Within rev-vdW-DF2, the Al–Cl scission reaction Al(C5H7O2)Cl2* → Al(C5H7O2)Cl* + Cl* (C5H7O2 = acac) on Al/Co-terminated CoAl(110) (acac: acetylacetonate) (remark: the saddle has no imaginary mode on a rigid slab) is found to have a length of the breaking Al-Cl bond in the transition state of 2.83 Å, a net atomic Bader charges summed over the adsorbate in the transition state of -1.47 e and a zero-point vibrational energy correction to the forward reaction barrier of -0.01 eV.

Within rev-vdW-DF2, the cleavage of one Al–Cl bond in adsorbed Al(N(CH3)2)Cl2 to give adsorbed Al(N(CH3)2)Cl and Cl on Al-terminated Al3Ta(110) is found to have a length of the breaking Al-Cl bond in the transition state of 3.12 Å, a TS imaginary mode frequency with a frozen slab (absolute value) of 59 cm^-1, a net atomic Bader charges summed over the adsorbate in the transition state of -1.16 e and a zero-point vibrational energy correction to the forward reaction barrier of -0.02 eV.